With TPSS, we obtain for MnAl₁₁Au (Cm, No. 8) a density of electronic states g(E) within roughly 0.4 eV on either side of the Fermi level of 0.435 states/eV per atom.
With MACE-MPA-0 (machine-learned potential), we obtain for La₂Pd₂Ge (P4/mbm, No. 127) (remark: without LO-TO splitting) a highest optical phonon frequency at Γ of 156 1/cm.
Calculations on Ru-site Lu (LuRu) in orthorhombic RuB₂ (1 out of 8) with LDA (remark: doubtful: it includes the strain energy of another functional's geometry) yield a substitution energy of 1.74 eV.
With HISS+SOC, we obtain for a (010) thin film of Rb₂AgNbS₄ (approx. thickness 14 Å, Se instead of the outermost S) an electron affinity χ of 3.03 eV.
Calculations on Cu₄Au₄In (Cm, No. 8) with PBEsol yield a density of electronic states g(E) within roughly 0.4 eV on either side of the Fermi level of 0.299 states/eV per atom.
Calculations on the (101̄0) TiPd₂In surface (P6₃/mmc, No. 194) (7.6 Å thick) with r2SCAN+SOC yield a density of electronic states g(E) within roughly 0.2 eV on either side of the Fermi level of 0.608 states/eV per atom.
With r²SCAN, we obtain for HfRh₃Ge₂ (P6₃/mmc, No. 194) a density of electronic states g(E) within roughly 0.4 eV on either side of the Fermi level of 0.301 states/eV per atom.
With HISS, we obtain for a (101̄0) thin film of Nb₂CoAl₃ (~13 Å thick, indexed on the ordered crystal's axes) a computed VBM–CBM gap of 0.00 eV.
Calculations on a neutral vacancy on the Se sublattice (VSe) (site 3 of 3) in Ba₂ZnSe₃ (Pnma, No. 62) (48-atom supercell) with PBEsol yield a computed largest spacing between adjacent energy levels near the Fermi level of 0.683 eV and a computed E_gap (HOMO-LUMO) of 0.683 eV.
With r2SCAN+SOC, we obtain for LaYRuPd (F4̄3m, No. 216) a computed VBM–CBM gap of 0.00 eV.
With PBEsol, we obtain for a neutral vacancy on the Pd sublattice (VPd) (next to 5 Hf, 3 Pd and 4 Si) in HfPdSi (P2₁/m, No. 11) (36-atom supercell) a density of electronic states g(E) within roughly 0.4 eV on either side of the Fermi level of 0.342 states/eV per atom.
Calculations on BaCaRuAlO₆ (F4̄3m, No. 216) with r2SCAN+D3(BJ) (remark: not the ground state) yield a computed VBM–CBM gap of 0.56 eV.
With MS-B86bl, we obtain for a neutral Pd-on-In antisite in Mg5Pd4In4 (P-1) (26-atom cell, from the pure elements) (remark: doubtful: it includes the strain energy of another functional's geometry) a formation energy of -0.17 eV.
Calculations on RbUAuSe₃ (Cmcm, No. 63) with LDA yield a magnetic moment of 0.33 μ_B/atom.
Calculations on the (112̄0) Hf₂GaN surface (R3̄m, No. 166) (4.8 Å thick) with PBEsol yield a density of electronic states g(E) within roughly 0.2 eV on either side of the Fermi level of 0.512 states/eV per atom.
Calculations on Sn substituting for As in ScAsO3 (R3m) (1 in 7) with HSE06 yield a computed largest spacing between adjacent energy levels near the Fermi level of 3.199 eV, a computed E_gap (HOMO-LUMO) of 1.800 eV, a total spin moment per cell of 1 Bohr magnetons and a largest on-site spin moment of 0.418 Bohr magnetons.
Calculations on Pd₅Te (Cmmm, No. 65) with r²SCAN yield an a-axis length of 4.135 Å, a unit-cell parameter b of 11.44 Å, a lattice parameter c of 4.059 Å, a density of 11.41 g/cm^3, a mean nearest-neighbour distance of 2.780 Å and a shortest interatomic distance of 2.777 Å.
Calculations on the (010) ordered Si₀.₅Ge₀.₅O₂ surface (Cmmm, No. 65) (6.1 Å thick) with HSE06@PBE yield a computed minimum direct energy gap of 4.372 eV.
Calculations on ordered Ba₀.₂₅Ca₀.₇₅Se (Imma, No. 74) with PET-OMat-S (machine-learned potential) yield an enthalpy of formation of -1.96 eV/atom.
With r²SCAN, we obtain for the (112̄0) Pb₄CdSTe₄ surface (R3̄m, No. 166) (8.8 Å thick) an E_surf of 0.20 J/m².
With r2SCAN+SOC, we obtain for a neutral vacancy on the Te sublattice (VTe) (site 1 of 3) in ordered HfSe₁.₄Te₀.₆ (P3m1, No. 156) (supercell size: 45 atoms, reference: pure elements) (remark: doubtful: it includes the strain energy of another functional's geometry) a formation energy of 2.87 eV.
Calculations on the (001) PtCuZn₃ surface (C2/c, No. 15) (6.5 Å thick) with r2SCAN+SOC yield a WF of 4.69 eV.
With HSE12s, we obtain for the (010) SrRuSi₂ surface (P2₁/m, No. 11) (8.1 Å thick) a computed VBM–CBM gap of 0.00 eV.
Calculations on In-site Al (AlIn) in antiperovskite Ni₃InN (1 out of 8) with r2SCAN+SOC yield a substitution energy of -0.62 eV.
With r²SCAN, we obtain for the (112̄0) CaZnGe surface (P6₃/mmc, No. 194) (6.4 Å thick) an E_surf of 1.21 J/m².
With MACE-MPA-0 (machine-learned potential), we obtain for Ti₂TaVO₈ (Imm2, No. 44) a Voigt–Reuss–Hill shear modulus of 83.51 GPa, a VRH Young's modulus of 219.2 GPa, a Poisson's ratio from the Hill-averaged bulk and shear moduli of 0.313, a longitudinal wave speed c_L in a polycrystal of 7.361 km/s, a transverse wave speed c_T in a polycrystalline solid of 3.842 km/s and a Debye temperature Θ_D from the average sound velocity of 572.9 K.
With PBEsol, we obtain for a neutral vacancy on the Co sublattice (VCo) in BaCoS₂O₈ (R3̄, No. 148) (supercell size: 48 atoms, reference: pure elements) a formation energy of 2.27 eV.
With PBEsol, we obtain for the (112̄0) Nb₂CuCS₂ surface (P3m1, No. 156) (5.0 Å thick) an E_surf of 1.44 J/m².
With mBEEF, we obtain for Ca₂Rh₄InGa₃ (C222, No. 21) a density of electronic states g(E) within roughly 0.4 eV on either side of the Fermi level of 0.387 states/eV per atom.
With AM05, we obtain for a neutral vacancy on the La sublattice (VLa) in La₂YGaN (P4/mmm, No. 123) (30-atom supercell) a density of electronic states g(E) within roughly 0.4 eV on either side of the Fermi level of 0.616 states/eV per atom.
With PBEsol, we obtain for Pt-site Ga (GaPt) (site 1 of 2) in Pt₂Al (Pnma, No. 62) (1 out of 16) a density of electronic states g(E) within roughly 0.4 eV on either side of the Fermi level of 0.310 states/eV per atom.
With r2SCAN+SOC, we obtain for the (101) Ta₃Al₂ surface (P4/mbm, No. 127) (10.8 Å thick) a WF of 3.89 eV.